With r2SCAN, we obtain for V_O–F complex near the a-ZrO2/a-SiO2 interface (within non-crystalline ZrO2, 0.3 Å from interface no. 1) (remark: one site in one model; a lower structure may be missing; not checked against measurements) a ΔE of the passivation reaction with F2 molecules as reference, E_F = midgap of a-ZrO2 (ΔE < 0 exothermic) of -4.96 eV and a ΔE of the reaction defect + HF → passivated defect + 1/2 H2 at E_F = midgap of amorphous ZrO2 (ΔE < 0 exothermic) of -2.14 eV. With HISS, we obtain for N_O with an additional F near the a-SiO2/a-InGaZnO4 interface, model 2 (within non-crystalline InGaZnO4, 3.5 Å from interface no. 1) (remark: one site in one model; includes a wider rearrangement of the stack; an unsure charge correction; not checked against measurements) a ΔE of the passivation reaction with F2 molecules as reference, E_F = midgap of a-InGaZnO4 (ΔE < 0 exothermic) of -2.13 eV and a ΔE of the reaction defect + HF → passivated defect + 1/2 H2 at E_F = midgap of amorphous InGaZnO4 (ΔE < 0 exothermic) of 0.91 eV. Calculations on a nitrogen dangling bond with two Ga neighbours and one Al neighbour plus an added F atom, near the interface of Si3N4 grown on the polar faces of Al0.25Ga0.75N (d = 1.1 Å into Al0.25Ga0.75N, interface 2: N-polar Al0.25Ga0.75N(000-1)/Si3N4) with HISS (remark: one site in one model; the site was built around H, so may be tight; a lower structure may be missing; the passivant doesn't stay bonded at the defect; the defect moves or rebonds away from this site; its depth differs with its charge; not checked against measurements) yield a passivation energy referenced to molecular F2 (negative = exothermic, E_F at mid-gap of Al0.25Ga0.75N) of -2.35 eV and a passivation ΔE (exothermic negative) for reaction with HF giving off 1/2 H2, Fermi level at gap center of Al0.25Ga0.75N of 0.69 eV. With r2SCAN, we obtain for an O vacancy with added F near the interface of monoclinic HfO2(001) on amorphous SiO2 (1.5 Å into the monoclinic HfO2 from interface 1) (remark: one site in one model; a lower state of another sort isn't counted; not checked against measurements) a passivation reaction energy (negative if exothermic) exchanging atoms with F2 molecules (Fermi level at mid-gap of monoclinic HfO2) of -6.37 eV and a passivation reaction energy (negative if exothermic) from HF, releasing 1/2 H2 (Fermi level at mid-gap of monoclinic HfO2) of -3.56 eV.